compound & space group & functional & direct absorption onset at α = 1 μm⁻¹ [eV] & computed absorption edge offset above E$_{g}$ [eV] & direct absorption onset at α = 10 μm⁻¹ [eV] & direct optical absorption coefficient α at λ = 589 nm [per μm] & theoretical maximum power conversion efficiency of a 0.5 μm thick solar cell from direct absorption [%] \\
\hline
NpRbCsO$_{4}$ & #107 & r2SCAN shifted to the HSE06 gap & 4.17 & 0.78 & 4.24 & 0.00 & 0.0 \\